Calculated properties

Q: What does r²SCAN give for MgGeP2 [I-42d]?
A: The bulk modulus is 72 GPa.

Task: estimate the HSE result for Al2ZnSrO5 [C2].
Answer: computed band gap 4.4 eV